First-principles data

Task: estimate the DFT (PBEsol) result for LaPd2Zn2 (I4/mmm).
Answer: softest optical mode frequency at q = 0 (negative if unstable) 68.87 cm-1

Q: What does HSEsol give for Mn6C (P-31m, trigonal)?
A: The softest optical mode frequency at q = 0 (negative if unstable) is 189.2 cm-1.

Q: What does SevenNet-l3i5 (machine-learned potential) give for InYCO (P6_3mc, hexagonal)?
A: The softest optical mode frequency at q = 0 (negative if unstable) is 50.84 cm-1.

Q: What does PET-MAD-S 1.6 (machine-learned potential) give for AgSnBi2Te4 (P2/m)?
A: The softest optical mode frequency at q = 0 (negative if unstable) is 26.05 cm-1.